Computed values

We ran LAK on r²SCAN geometries on rutile GeO2 (P42/mnm) with F on 3.12% of the O sites (2.2×10²¹ cm⁻³) (periodic array of neutral dopants, at the undoped r2SCAN lattice, no spin-orbit coupling) (remark: not checked against measurements) and found that its number of conduction electrons per impurity atom is 1.
We ran LAK on r²SCAN geometries on InN (P63mc) with Sn on 2.78% of the In sites (8.9×10²⁰ cm⁻³) (periodic array of neutral dopants, at the undoped r2SCAN lattice, no spin-orbit coupling) (remark: not checked against measurements) and found that its number of conduction electrons per impurity atom is 1.
When HfS2 (P-3m1) with Br on 1.04% of the S sites (3.1×10²⁰ cm⁻³) (bulk layered crystal, periodic array of neutral dopants, at the undoped r2SCAN+rVV10 lattice, no spin-orbit coupling) is calculated with TASK on r²SCAN+rVV10 geometries (remark: not checked against measurements), the number of conduction electrons per impurity atom is 1.
We ran HSE06 on r²SCAN geometries on cubic BN (F-43m) with Ge/(Ge+B) = 3.12% (2.7×10²¹ cm⁻³) (periodic dopants in the neutral charge state, lattice vectors of the r2SCAN-relaxed undoped host, spin-orbit effects omitted) (remark: not checked against measurements) and found that its number of conduction electrons per impurity atom is 1 and its theoretical E_g (undoped host) is 5.785 eV.
When wurtzite CdS (P63mc) with In on 2.78% of the Cd sites (5.5×10²⁰ cm⁻³) (periodic array of neutral dopants, at the undoped r2SCAN+rVV10 lattice, no spin-orbit coupling) is calculated with TASK on r²SCAN geometries (remark: not checked against measurements), the number of conduction electrons per impurity atom is 1.
When HfS₂, P-3m1 phase, with 11.1% of Hf replaced by Ta (1.7 × 10^21 cm^-3) (layered bulk, neutral dopants in a periodic supercell, undoped r2SCAN+rVV10 lattice parameters, without SOC) is calculated with r²SCAN on r²SCAN+rVV10 geometries (remark: not checked against measurements; one dopant per cell can't show mixed charge states), the number of conduction electrons per impurity atom is 1.
We ran r2SCAN on Ta-doped InGaZnO₄ (R3m, 4% of In sites, 4.9×10²⁰ cm⁻³) (Ga and Zn ordered into separate layers, periodic impurities in the neutral charge state, lattice vectors from r2SCAN before doping, SOC off) (remark: not checked against measurements) and found that its number of conduction electrons per impurity atom is 2.
When cubic BN (F-43m) with Ge/(Ge+B) = 1.56% (1.3×10²¹ cm⁻³) (periodic dopants in the neutral charge state, lattice vectors of the r2SCAN-relaxed undoped host, spin-orbit effects omitted) is calculated with HSE06 on r²SCAN geometries (remark: not checked against measurements), the number of conduction electrons per impurity atom is 1 and the theoretical E_g (undoped host) is 5.786 eV.
When Br-doped wurtzite CdSe (P6₃mc) with 6.25% of the Se sites replaced by Br (1.1×10²¹ cm⁻³) (periodically repeated neutral impurity, at the pure host's r2SCAN+rVV10 lattice constants, SOC not included) is calculated with TASK on r²SCAN geometries (remark: not checked against measurements), the number of conduction electrons per impurity atom is 1.
We ran TASK on r²SCAN geometries on ZnTe (F-43m) with Br replacing 3.12% of the Te atoms (5.6×10²⁰ cm⁻³) (periodically repeated neutral impurity, at the pure host's r2SCAN+rVV10 lattice constants, SOC not included) (remark: not checked against measurements) and found that its number of conduction electrons per impurity atom is 1.
When BP (F-43m) with Ge on 6.25% of the B sites (2.7×10²¹ cm⁻³) (periodic array of neutral dopants, at the undoped r2SCAN lattice, no spin-orbit coupling) is calculated with TASK on r²SCAN geometries (remark: not checked against measurements), the number of conduction electrons per impurity atom is 1.
When ZnO (P63mc) with As on 6.25% of the Zn sites (2.6×10²¹ cm⁻³) (periodic array of neutral dopants, at the undoped r2SCAN lattice, site symmetry m, no spin-orbit coupling) is calculated with LAK on r²SCAN geometries (remark: not checked against measurements; one dopant per cell can't show mixed charge states), the number of conduction electrons per impurity atom is 1.
When HfS₂, P-3m1 phase, with 1.04% of S replaced by Cl (3.1 × 10^20 cm^-3) (layered bulk, neutral dopants in a periodic supercell, undoped r2SCAN+rVV10 lattice parameters, without SOC) is calculated with TASK on r²SCAN+rVV10 geometries (remark: not checked against measurements), the number of conduction electrons per impurity atom is 1.
When InGaZnO₄:Sb (R3m, 11.1% substitution on the Zn site, [Sb] = 1.4×10²¹ cm⁻³) (gallium and zinc occupying different crystal layers, neutral dopant superlattice, r2SCAN cell parameters of the undoped host, site symmetry m (C_s), SOC excluded) is calculated with LAK on r²SCAN geometries (remark: not checked against measurements; another form is close in energy, and other methods may prefer it; one dopant per cell can't show mixed charge states), the number of conduction electrons per impurity atom is 1.